DFT results

| compound | space group | case | theory | ΔEf [eV] |
|---|---|---|---|---|
| Sr2Al6O11 | Pnnm, #58 | neutral O-site vacancy, 8h position, fractional coordinates 0.0, 0.65, 0.32, under oxygen-rich conditions | r²SCAN | 6.42 |
| brannerite-type zinc metavanadate | - | neutral Zn-site vacancy, μ_Zn at the Zn-rich limit | r²SCAN | 6.54 |
| Ba6In5N | R-3c | neutral In vacancy, site 12c at 0 0 0.19, In-rich | r²SCAN | 1.46 |
| BiSb3Te6 | R3m | neutral Bi vacancy, Bi-rich | r²SCAN+rVV10 | 1.49 |
| Zn4BeS5 | I-4m2, #119 | neutral Zn-site vacancy, in the zinc-rich limit, 4e position at fractional coordinates 0, 0, 0.2 | r²SCAN | 4.48 |
| CuZn2GaTe4 | I-42m, #121 | neutral Cu-site vacancy, μ_Cu at the Cu-rich limit | r²SCAN+rVV10 | 0.37 |
| SrP3 | C2/m | neutral P vacancy, site 8j at 0.14 0.25 0.82, P-rich | r²SCAN | 1.30 |
| Rh2(SO4)3 | R-3 | neutral S vacancy, S-rich | r²SCAN | 7.19 |
| SrNiIn4 | Cmcm, #63 | neutral Sr-site vacancy, μ_Sr at the Sr-rich limit | r²SCAN | 2.62 |
| zirconium tritelluride | P2_1/m, #11 | neutral Te-site vacancy, in the tellurium-rich limit, 2e position at fractional coordinates 0.07, 0.25, 0.83 | r²SCAN+rVV10 | 0.61 |
| tritellurium dichloride | P2_1/c, #14 | neutral Te-site vacancy, in the tellurium-rich limit, 4e position at fractional coordinates 0.01, 0.25, 0.41 | r²SCAN+rVV10 | 1.16 |
| Ba3Sc4O9 | R-3m, #166 | neutral Ba-site vacancy, 6c site (0, 0, 0.42), under Ba-rich conditions | r²SCAN | 8.10 |